Simulation summary

MgO in Fm-3m, Ti on Mg's site next to a vacancy of O, charge 0, spin 1, about C4v symmetry, nucleus: Mg with 5 O at 2.09 to 2.12 Å, 2.9 Å from the atom with the most spin, mean of 4 alike by HSE06 hybrid DFT (remark: the isotropic part lacks core polarization) => isotropic ²⁵Mg hyperfine coupling a -1.52 MHz, axial ²⁵Mg hyperfine coupling b (A∥ = a + 2b) -0.46 MHz